Simulation summary

| crystal | symmetry | system | method | result |
|---|---|---|---|---|
| Au2Cu3In | P-62m | - | HISS | density of states within about 0.2 eV of the Fermi level 0.260 states/eV per atom |
| Mg2Cu | P63/mmc, no. 194 | - | r2SCAN+rVV10 | density of states within about 0.2 eV of the Fermi level 0.281 states/eV per atom |
| Ca3GaN3 | P4/mmm, no. 123 | - | MS0 | density of states within about 0.2 eV of the Fermi level 0.228 states/eV per atom |
| VWRhPd | Pmmm | - | r2SCAN | density of states within about 0.2 eV of the Fermi level 0.583 states/eV per atom; mean Fermi velocity 5.275 10⁵ m/s; shear modulus (Hill average) 131.2 GPa; Young's modulus (Hill average) 338.1 GPa; Poisson's ratio (Hill average) 0.289; longitudinal speed of sound in a polycrystal 5.833 km/s |
| Pt2NiAl | P4/mmm, no. 123 | - | r2SCAN+rVV10 | density of states within about 0.2 eV of the Fermi level 0.845 states/eV per atom; mean Fermi velocity 3.010 10⁵ m/s |
| Ti4C2SnP | P-6m2, no. 187 | - | SCAN | density of states within about 0.2 eV of the Fermi level 0.311 states/eV per atom |
| TaNbV3 | Cm | - | HSE06 | density of states within about 0.2 eV of the Fermi level 0.936 states/eV per atom |
| YCuAg | C2/m, no. 12 | - | HSE06 | density of states within about 0.2 eV of the Fermi level 0.399 states/eV per atom |
| PbGe3 | I-42d | - | v2-sregTM | density of states within about 0.2 eV of the Fermi level 0.061 states/eV per atom |
| SrAgLiGe2 | I-4m2, no. 119 | - | optPBE-vdW | density of states within about 0.2 eV of the Fermi level 0.352 states/eV per atom |
| NiAs-type PdTe | - | ε = -2.25% along [0001], all other strain components zero | HISS | density of states within about 0.2 eV of the Fermi level 0.365 states/eV per atom; mean Fermi velocity 7.208 10⁵ m/s; energy relative to the unstrained cell 5.796 meV/atom; uniaxial stress, positive in tension -4.047 GPa |
| FeIr2Rh | I-4m2, no. 119 | at p = 2 GPa | HSE06 | density of states within about 0.2 eV of the Fermi level 0.449 states/eV per atom; spin polarisation near the Fermi level 4.81 %; largest spin moment on one atom 3.603 μB |